First-principles data

| Crystal | System | Theory | Remark | ε⊥(0) relative to c at fixed strain | Static dielectric constant along c at fixed strain |
|---|---|---|---|---|---|
| wurtzite-type ZnO containing La at 4.17% of cation sites and charge-balancing cation vacancies at 2.08% of cation sites | stress-free, one quasi-random Zn45La2O48 cell | DFT-LDA | not checked against measurements | 11.39 | 11.27 |
| wurtzite GaN with Hf on 12.5% of the cation sites and compensating vacancies on 4.17% of the cation sites | stress-free, one quasi-random Ga40Hf6N48 cell | HSE06 hybrid DFT | not checked against measurements | 9.78 | 15.38 |
| AlN (wurtzite), Sc content 16.7% of all cation sites, Sc in alternate (0001) layers only | stress-free, Al40Sc8N48 cell | r²SCAN+rVV10 | - | 8.68 | 10.48 |
| wurtzite AlN co-doped with Mg (8.33% of cation sites) and Si (8.33% of cation sites) | (0001) film at 0% biaxial strain, one quasi-random Al40Mg4Si4N48 cell | GGA-PBEsol | not checked against measurements | 8.47 | 9.99 |
| wurtzite GaN doped with 16.7% In on the cation sites | (0001) film at +1% biaxial strain, one quasi-random Ga40In8N48 cell | DFT-LDA | not checked against measurements | 10.64 | 11.57 |
| wurtzite Al0.67Sc0.33N co-doped with Ca (4.17% of cation sites) and Ti (4.17% of cation sites) | stress-free, one quasi-random Al28Sc16Ti2Ca2N48 cell | HSE06 hybrid DFT | - | 9.72 | 13.51 |
| wurtzite GaN doped with 33.3% Sc on the cation sites | (0001) film at +3% biaxial strain, one quasi-random Ga32Sc16N48 cell | r2SCAN meta-GGA | not checked against measurements | 11.55 | 15.78 |
| wurtzite GaN with Be on 12.5% of the cation sites and Ti on 12.5% of the cation sites | stress-free, one quasi-random Ga36Be6Ti6N48 cell | r2SCAN meta-GGA | not checked against measurements | 11.02 | 13.28 |
| wurtzite AlN with Ti on 4.17% of the cation sites and C on 4.17% of the anion sites | stress-free, one quasi-random Al46Ti2C2N46 cell | GGA-PBEsol | - | 8.64 | 10.77 |
| wurtzite AlN co-doped with Zn (16.7% of cation sites) and Ti (16.7% of cation sites) | (0001) film at +1% biaxial strain, one quasi-random Al32Zn8Ti8N48 cell | r²SCAN+rVV10 | not checked against measurements | 10.09 | 12.82 |
| wurtzite GaN with Sc on 58.3% of the cation sites | stress-free, one quasi-random Sc28Ga20N48 cell | DFT-LDA | not checked against measurements | 12.12 | 25.57 |
| wurtzite Ga0.75Sc0.25N doped with 8.33% Lu on the cation sites | stress-free, one quasi-random Ga32Sc12Lu4N48 cell | HSE06 hybrid DFT | not checked against measurements | 10.29 | 13.07 |
| wurtzite ZnO doped with 66.7% Mg on the cation sites | stress-free, one quasi-random Mg32Zn16O48 cell | DFT-LDA | not checked against measurements | 6.37 | 7.56 |
| wurtzite AlN co-doped with Be (4.17% of cation sites) and Sn (4.17% of cation sites) | stress-free, one quasi-random Al44Be2Sn2N48 cell | r²SCAN+rVV10 | - | 8.11 | 9.52 |
| wurtzite AlN co-doped with Be (4.17% of cation sites) and Zr (4.17% of cation sites) | stress-free, one quasi-random Al44Be2Zr2N48 cell | DFT-LDA | - | 8.62 | 10.48 |
| ZnO (wurtzite), Mg content 50% of all cation sites, Mg in alternate (0001) layers only | stress-free, Zn24Mg24O48 cell | r²SCAN+rVV10 | not checked against measurements | 6.89 | 7.51 |